{"formula": "InAl2P2As", "sg": "P3m1", "case": "Mg substituting for In, 1 in 4", "xc": "PBE", "calculated maximum gap around the Fermi energy [eV]": 1.359, "calculated energy gap between occupied and unoccupied states [eV]": 0.000}